Compound & Symmetry & Case & Method & Result \\
\hline
wurtzite GaN & #186 & interstitial Rh atom (Rh$_{i}$), charge +1, spin 1, about C3v symmetry, nucleus: N with 4 Ga at 1.92 to 2.13 Å and 1 Rh at 2.22 Å, 2.22 Å from the atom with the most spin, mean of 3 alike & DD-PBE0 on HSE06 geometries & isotropic ¹⁴N hyperfine coupling a 12.7 MHz; axial ¹⁴N hyperfine coupling b (A∥ = a + 2b) 1.79 MHz; quadrupole coupling eQVzz/h of ¹⁴N 1.07 MHz; net spin on the atom (in its Voronoi cell) 0.061 electrons \\
h-BN & #194 & vacancy-Be pair (V$_{N}$–Be$_{B}$), at the measured lattice, charge -1, spin 1/2, about C2v symmetry, nucleus: N with 3 B at 1.44 to 1.45 Å, 4.09 Å from the atom with the most spin, mean of 2 alike & HSE06 hybrid DFT & isotropic ¹⁴N hyperfine coupling a 1.50 MHz; axial ¹⁴N hyperfine coupling b (A∥ = a + 2b) 0.40 MHz; quadrupole coupling eQVzz/h of ¹⁴N -0.13 MHz; field-gradient asymmetry η 0.02; net spin on the atom (in its Voronoi cell) 0.008 electrons; net s spin on the atom (in its PAW sphere) 0.001 electrons \\